## CuMnAl$_{4}$ (space group P4/mmm, #123)
PET-OMat-S (machine-learned potential) results
remark: without LO-TO splitting
top optical phonon: 457 cm⁻¹